Y,Mo-codoped polar orthorhombic HfO₂ (Pca2₁) with 6.25% Y and 3.12% Mo on the cation sites, 0 GPa, one Hf₂₉Y₂MoO₆₄ quasirandom supercell, spatially uniform +P to −P switching, cross-plane oxygen motion through Pbcm
functional: r2SCAN+rVV10
remark: this method missed its lab check; real films switch at far lower fields
intrinsic coercive field from the path's steepest slope (forward): 17.6 MV/cm
intrinsic coercive field from the path's steepest slope (backward): 17.6 MV/cm

fluorinated monoclinic ZrO2(-111), with 18.0 F per nm², reaction Zr(Me2amd)* + F* + H(Me2amd)(g) → Zr(Me2amd)2* + HF(g) (Me2amd = N,N'-dimethylacetamidinate) at a top Zr atom (originally bonded to 6 F; already out on the surface, 6.4 Å from its lattice site), in a rebuilt form of the surface, 1.33 nm² cell
functional: ωB97M-V//r2SCAN+rVV10
remark: not checked against measurements; includes a rearrangement of the surface; the last uptake includes an O atom's return to its site; the surface has many rebuilt forms, and lower ones may exist; the surface is metastable, as it has a lower form
reaction energy of the ligand's uptake: -0.46 eV

clean c-TaN(100) with a distorted structure, C atom (bonded to 3 H and Ga) of intact adsorbed GaMe3, areal coverage of 0.65 per square nanometer
functional: PBEsol ΔSCF on r2SCAN+rVV10 geometries
remark: not checked against measurements; the thin slab distorts; the surface is metastable, as it has a lower form; the slab is probably too thin, so it may be 0.4 eV off
core-level C 1s binding-energy shift (relative to C bonded to 3 H and Ga in gaseous GaMe3, after adding the adsorbate-free surface's work function): -1.73 eV

amorphous mixed oxide of indium, gallium and zinc in the atomic proportions 3:1:1, O atom (neighbours In at 2.09 Å (which has 4 O), In at 2.10 Å (5 O), Ga at 2.10 Å (5 O), In at 2.15 Å (6 O); 2.67 Å from the defect) at an O vacancy with one H 2.2 Å away (charge -1; as H on metal; the missing O was bonded to 4 In; the metals nearest to the vacant site are In at 1.8 Å, In at 2.0 Å, In at 2.4 Å, In at 2.6 Å and In at 3.7 Å)
functional: LAK ΔSCF on r2SCAN geometries
remark: not checked against measurements; a learned potential made the glass; it may ionize in a larger cell; metals trap two of the electrons, and in HSE06 such forms are almost never as stable as charge +1; without the cell's charged background, about 0.2 eV higher per unit of positive charge
core-level O 1s binding-energy shift (relative to its element's mean in the defect-free film): -0.24 eV

HfO₂/SiO₂/strained-Si₀.₅Ge₀.₅(001) stack (Si in-plane lattice parameter), O atom (bonded to 2 Si at 1.65 to 1.66 Å with an angle of 160°; 2.8 Å from the defect's centre; 2.4 Å into the amorphous SiO2 from the Si0.5Ge0.5/SiO2 interface at the channel's upper face) at a Si dangling bond (backed by one Ge, one O and one Si) with added OH (charge 0; 0.2 Å into the amorphous SiO2 from the Si0.5Ge0.5/SiO2 interface at the channel's upper face) in a stack
functional: HSE06 ΔSCF
remark: atoms' shifts narrowly missed their lab check; one small model of the interface; the alloy is an ordered stand-in
core-level O 1s binding-energy shift (relative to the same atom without the defect): 0.19 eV

diffusion of the pair of substitutional Ru and a vacancy on Si sites in bulk C11b WSi2
functional: RPBE
remark: not checked against measurements
migration barrier: 0.91 eV

hydroxylated monoclinic HfO2(001), with 7.6 bridging OH per nm², then modified (OH replaced by F: 5.7 per nm²), recoil ejection of HfF from the surface, outward-normal kick to the whole HfF group incl. shared ligands, 4 Hf-O, 1 Hf-F and 1 F-Hf bonds to the surface, Hf 1.16 Å below the highest atom, 1.06 nm² cell, 0 K, one trajectory, 16.4 eV recoil, departing fragment = kicked atoms plus ligands that stayed on them, minus any that broke away
functional: r2SCAN molecular dynamics
remark: may be off, as the trajectory didn't conserve energy well
rise of the departing fragment (at 161.8 fs): 3.51 Å
rise of the departing fragment (at 223.3 fs): 4.00 Å

a C vacancy near the interface of nitrided SiO2 on the polar faces of 4H-SiC, 0.8 Å into the 4H-SiC from interface 2, the C face, (000-1), of 4H-SiC against nitrided SiO2, at a site bonded to 1 O + 3 Si, Fermi level at the VBM of 4H-SiC, against graphite
functional: DFT-r2SCAN
remark: one site in one model; not checked against measurements
formation energy (charge +1): 0.02 eV
formation energy (charge 0): 0.46 eV
formation energy (charge -1): 3.32 eV
formation energy (charge -2): 6.32 eV

polar o-phase (Pca21) Hf₀.₅Zr₀.₅O₂ (001) layer between two grounded Si-terminated CoSi₂ (001) contacts, 8 cation planes thick, ordered alloy, fluorite-type CoSi2 strained to fit the film, abrupt single-domain model, polarization counted from cubic fluorite, with 1/2 O removed and 1/2 F added for each outermost cation at its top interface, polarized away from the top interface
functional: TASK on r2SCAN+rVV10 geometries
remark: not checked against measurements; the electrode is strained by up to 5.1%
shift of the top interface's electron barrier from the stoichiometric interface's: -0.37 eV

Dy2O3 in Ia-3, interstitial Zn, with the pure elements as reservoirs
functional: r2SCAN with HSE06 band edges
remark: a lower state may be missing; the guest's 4f shell is frozen; not checked against measurements
formation energy with Fermi level in mid gap: 1.53 eV

amorphous mixed oxide of indium, gallium and zinc in the atomic proportions 1:3:2, Ga atom (bonded to 4 O; 2.30 Å from the defect) at an O vacancy with one H 3.9 Å away (charge -1; as H on metal; the missing O was bonded to 2 Ga and 1 Zn; the metals nearest to the vacant site are Zn at 1.2 Å, Ga at 1.8 Å, Ga at 2.2 Å, Zn at 3.1 Å and Zn at 3.6 Å)
functional: DFT-r2SCAN
remark: not checked against measurements; a learned potential made the glass; metals trap two of the electrons, and in HSE06 such forms are almost never as stable as charge +1; includes a lasting rearrangement of the glass; without the cell's charged background, about 0.2 eV higher per unit of positive charge; with the core hole its sign may differ
initial-state Ga 1s binding-energy shift (relative to its element's mean in the defect-free film): 0.27 eV
initial-state Ga 1s binding-energy shift (relative to the same atom without the defect): 0.52 eV

alpha-Al2O3 in R-3c, C on Al's site next to F on O's site, charge +3, spin 1/2, about C1 symmetry, nucleus: Al with 5 O at 1.81 to 2.00 Å, 2.0 Å from the atom with the most spin
functional: DD-PBE0 on HSE06 geometries
quadrupole coupling eQVzz/h of ²⁷Al: 8.35 MHz
net spin on the atom (in its Voronoi cell): -0.006 electrons

initially bare GaN(10-10), after replacing 2 N by 3 O at 6.1 places per nm², reaction 2 N(surface) + 3/2 O2(g) → 3 O(surface) + N2(g), surface unit cell of 0.99 nm²
functional: r2SCAN+rVV10
remark: not checked against measurements
mean reaction energy (from zero up to this coverage): -8.40 eV

a-Co₂₀Si₈₀, quenched melt, initial moments set parallel
functional: LDA on PBEsol geometries
remark: not fully relaxed; a learned potential made the glass
mean size of an atom's magnetic moment: 0.00 μB
largest size of an atom's magnetic moment: 0.00 μB

bare amorphous-InGaZnO₄ surface, band of the Ga-O stretch of O bonded to Al and Ga (mixed with the Al-O stretch of O bonded to Al and Ga; one mode per cell) at the reacting site after the step AlMe2* → AlMe* + Me* (earlier: AlMe3 monomer dissociates at its bond to Me), 1.2 nm² supercell
functional: r2SCAN+rVV10
remark: not checked against measurements; one small patch, and a learned potential made the glass; the product may have lower forms
infrared intensity (per cell, field normal to the surface): 4.3 km/mol

lone Rh ad-atom on Mo(211)
functional: transition-state theory on PBEsol with r2SCAN+rVV10's prefactor
remark: the same calculation in r2SCAN+rVV10 missed its lab check on barriers; the prefactor is assumed, and may be tenfold off
rate per path of exchange with a surface atom (25 °C): 2.7e-13 s⁻¹
rate per path of exchange with a surface atom (100 °C): 2.7e-08 s⁻¹
rate per path of exchange with a surface atom (250 °C): 0.013 s⁻¹
rate per path of exchange with a surface atom (400 °C): 19 s⁻¹

the sixth intermediate in the aqueous cleavage of the Si-N bond of Si(NH2)2(OH)-NHSiH3 (a cluster model of silicon nitride) by HF, 6 further explicit waters, etchant at 1 mol/L, associative path; at this point: adduct
functional: ωB97M-V/SMD//B3LYP-D4
Si-N Wiberg bond order (bond to the leaving group): 0.40
intrinsic atomic orbital charge on the central Si: 1.79 e
intrinsic atomic orbital charge on the leaving N: -0.93 e
Si-F Wiberg bond order (new bond): 0.47

free-standing SLG, one impact of a neutral 25 eV Ar atom, normal incidence, aim line 0.76 Å off one topmost C and 0.86 Å off a second topmost C, 0 K
functional: r2SCAN molecular dynamics
remark: not checked against measurements; one trajectory, not a mean
number of the slab's bonds left broken: 0.00

non-crystalline In-Ga oxide of metal composition In:Ga = 2:1, O atom (of a hydroxyl; neighbours In at 2.17 Å (which has 6 O), In at 2.20 Å (6 O), In at 2.44 Å (6 O); H at 1.020 Å; 1.02 Å from the defect) at interstitial H (charge +1; as a hydroxyl; nearest metals In at 2.5 Å, In at 2.6 Å, In at 2.8 Å, Ga at 2.8 Å and In at 3.1 Å)
functional: r2SCAN with half a core hole
remark: such values missed their lab check; a learned potential made the glass
shift of the onset of the O K-edge absorption (relative to the same atom without the defect): 1.91 eV
shift of the centroid of the O K-edge absorption (relative to the same atom without the defect): 1.37 eV

Cl/Pd(100) with 6.6 Cl atoms nm⁻² adsorbed on the originally clean surface, reaction Cl(g) → Cl(surface), surface unit cell of 1.21 nm²
functional: r2SCAN+rVV10
remark: this method missed its lab check; its electronic state is in doubt; r2SCAN+rVV10's magnetism here may be an artefact
mean reaction energy (from zero up to this coverage): -3.42 eV

oxygen vacancy near the interface between amorphous Al₂O₃ and ZnO(112̄0), 0.5 Å into the amorphous Al2O3 from interface 1, at a site bonded to 2 Al + 1 Zn, Fermi level at the VBM of ZnO, against O2 molecules
functional: DFT-HSE06
remark: one site in one model; a lower structure may be missing; not checked against measurements
formation energy (charge +2): -1.21 eV

non-crystalline In-Ga oxide of metal composition In:Ga = 3:1, O atom (bonded to 3 In and 1 Ga; 2.36 Å from the defect) at interstitial H (charge -1; as H on metal; nearest metals In at 1.8 Å, In at 1.9 Å, Ga at 2.8 Å, In at 3.1 Å and In at 3.4 Å)
functional: DFT-r2SCAN
remark: such values missed their lab check; a learned potential made the glass; usually not the lowest form at this charge
quadrupole coupling C_Q of ¹⁷O: 3.03 MHz
field-gradient asymmetry η: 0.84

amorphous mixed oxide of indium, gallium and zinc in the atomic proportions 1:2:1, Zn atom (neighbours O at 1.90, 2.00, 2.01 and 2.08 Å; nearest metal Ga at 2.79 Å; 2.09 Å from the defect) at an O vacancy (charge +2; the missing O was bonded to 1 In and 2 Zn; nearest metals Zn at 2.0 Å, In at 2.0 Å, Zn at 2.1 Å, Ga at 3.5 Å and In at 3.7 Å)
functional: LAK on r2SCAN geometries
remark: such values missed their lab check; a learned potential made the glass; includes a lasting rearrangement of the glass
quadrupole coupling C_Q of ⁶⁷Zn: 22.5 MHz
field-gradient asymmetry η: 0.76

zinc-blende Si₀.₅Ge₀.₅, Ta_Si, an ordered alloy, charge -1, spin 1, about Td symmetry, nucleus: Si with 4 Ge at 2.39 to 2.40 Å, 7.87 Å from the atom with the most spin, mean of 12 alike
functional: r2SCAN on HSE06 geometries
net spin on the atom (in its Voronoi cell): 0.002 electrons